Calculated properties

With r²SCAN, we obtain for Co7Ir3 [Amm2, orthorhombic] a crystallographic density Dx of 13.59 g cm⁻³, a ΔE vs. competing phases of 53 meV atom⁻¹, an atomization energy per atom of 5.39 eV/atom and a density of states at the Fermi level of 0.92 per eV per atom.

With r²SCAN, we obtain for Na2Mg5HfTa4Ru4 [I4mm, tetragonal] a crystallographic density Dx of 7.71 g cm⁻³, a ΔE vs. competing phases of 35 meV atom⁻¹, an atomization energy per atom of 4.91 eV/atom and a density of states at the Fermi level of 0.39 per eV per atom.

With r²SCAN+U, we obtain for CaCo3As8O16 [P-4b2, tetragonal] a crystallographic density Dx of 4.23 g cm⁻³ and a ΔE vs. competing phases of 75 meV atom⁻¹.

With r²SCAN, we obtain for LiY2SbO6 [R3] a crystallographic density Dx of 5.23 g cm⁻³, a ΔE vs. competing phases of 117 meV atom⁻¹ and an atomization energy per atom of 5.74 eV/atom.

With r²SCAN, we obtain for Li3Ca2PN4 [P2_1/m, monoclinic] a crystallographic density Dx of 2.85 g cm⁻³, a ΔE vs. competing phases of -24 meV atom⁻¹ and an atomization energy per atom of 4.20 eV/atom.

With r²SCAN+U, we obtain for NiCr2Si2O8 [P2_1/c, monoclinic] a crystallographic density Dx of 4.28 g cm⁻³ and a ΔE vs. competing phases of 58 meV atom⁻¹.

Calculations on Li2PbCdTe4 [Pmn21] with r²SCAN+rVV10 yield a crystallographic density Dx of 5.27 g cm⁻³ and an atomization energy per atom of 2.78 eV/atom.

With r²SCAN, we obtain for K3Ag3Bi2 [R-3m, rhombohedral] a crystallographic density Dx of 5.53 g cm⁻³, a ΔE vs. competing phases of -6 meV atom⁻¹ and an atomization energy per atom of 2.31 eV/atom.

Calculations on Cs7MgTe5F23 [P-1, triclinic] with r²SCAN+rVV10 yield a crystallographic density Dx of 4.59 g cm⁻³, a ΔE vs. competing phases of 124 meV atom⁻¹ and an atomization energy per atom of 3.69 eV/atom.

Calculations on PtGe [Cmc2_1, orthorhombic] with r²SCAN yield a crystallographic density Dx of 13.01 g cm⁻³, an atomization energy per atom of 5.22 eV/atom and a density of states at the Fermi level of 0.36 per eV per atom.

Calculations on TaWTcC2N [Amm2, orthorhombic] with PBEsol yield a crystallographic density Dx of 13.60 g cm⁻³, a ΔE vs. competing phases of 74 meV atom⁻¹ and a density of states at the Fermi level of 0.30 per eV per atom.

Calculations on PdHf31O64 [Cmm2] with r²SCAN yield a crystallographic density Dx of 10.34 g cm⁻³, a ΔE vs. competing phases of 57 meV atom⁻¹ and an atomization energy per atom of 7.63 eV/atom.

With r²SCAN+rVV10, we obtain for Li2PbTeO6 [R-3] a crystallographic density Dx of 6.28 g cm⁻³, a ΔE vs. competing phases of 39 meV atom⁻¹ and an atomization energy per atom of 4.06 eV/atom.

With r²SCAN+rVV10, we obtain for CsLiHfTe3 [Cmcm] a crystallographic density Dx of 5.97 g cm⁻³, a ΔE vs. competing phases of 5 meV atom⁻¹ and an atomization energy per atom of 3.93 eV/atom.

Calculations on Si2N2Te [Cmc2_1, orthorhombic] with r²SCAN yield a crystallographic density Dx of 4.33 g cm⁻³, a ΔE vs. competing phases of 199 meV atom⁻¹ and an atomization energy per atom of 4.96 eV/atom.

Calculations on TlLa15AcIr15O48 [P1] with r²SCANh yield a crystallographic density Dx of 9.99 g cm⁻³.

Calculations on Rb4Sr2ZrNbO7N [P1, triclinic] with r²SCAN+rVV10 yield a crystallographic density Dx of 5.07 g cm⁻³, a ΔE vs. competing phases of 55 meV atom⁻¹ and an atomization energy per atom of 5.24 eV/atom.

Calculations on Sc3Cu5 [P-62m, hexagonal] with r²SCAN yield a crystallographic density Dx of 5.85 g cm⁻³, an atomization energy per atom of 4.11 eV/atom and a density of states at the Fermi level of 0.579 per eV per atom.

Calculations on Cu2MgHfTe4 [P-42m, tetragonal] with r²SCAN+rVV10 yield a crystallographic density Dx of 5.95 g cm⁻³, a ΔE vs. competing phases of 78 meV atom⁻¹ and an atomization energy per atom of 3.94 eV/atom.

Calculations on TiAu [P4/nmm, tetragonal] with r²SCAN yield a crystallographic density Dx of 11.97 g cm⁻³, a ΔE vs. competing phases of 64 meV atom⁻¹, an atomization energy per atom of 4.47 eV/atom and a density of states at the Fermi level of 0.70 per eV per atom.

In the lab, LiGaSe2 (Pna21) shows a density of 4.24 g/cm³ (single crystal, calculated from X-ray cell). Calculations on beta-NaFeO2-type LiGaSe2 with r²SCAN+rVV10 yield a crystallographic density Dx of 4.22 g cm⁻³, a ΔE vs. competing phases of -73 meV atom⁻¹ and an atomization energy per atom of 3.55 eV/atom.

Calculations on RaSiO3 [C2/c, monoclinic] with r²SCAN yield a crystallographic density Dx of 5.48 g cm⁻³, a ΔE vs. competing phases of -11 meV atom⁻¹ and an atomization energy per atom of 6.10 eV/atom.

With r²SCAN, we obtain for Au2InAl2Sn [P-4m2, tetragonal] a crystallographic density Dx of 8.98 g cm⁻³, a ΔE vs. competing phases of 29 meV atom⁻¹, an atomization energy per atom of 3.60 eV/atom and a density of states at the Fermi level of 0.25 per eV per atom.

Calculations on Mo2AlSi [Cmcm, orthorhombic] with r²SCAN yield a crystallographic density Dx of 6.91 g cm⁻³, a ΔE vs. competing phases of 239 meV atom⁻¹, an atomization energy per atom of 5.03 eV/atom and a density of states at the Fermi level of 0.66 per eV per atom.